GGA-PBEsol run on AgScPbO4 (space group #82) (remark: doubtful: it relaxed to a cell whose proportions differ from the given one's by over 8%) finished: volume = 18.1 Å³ per atom